NbMoN₂ (P6̄m2, #187)
functional: MACE-MPA-0 (machine-learned potential)
softest optical mode frequency at q = 0 (negative if unstable): 86.86 cm⁻¹

SiO2 (Ama2), +2% biaxial strain in the (100) plane
functional: non-SCC DFTB (tight binding)
E_strained − E_unstrained: 2.619 meV per atom
average in-plane stress (tensile positive): 1.510 GPa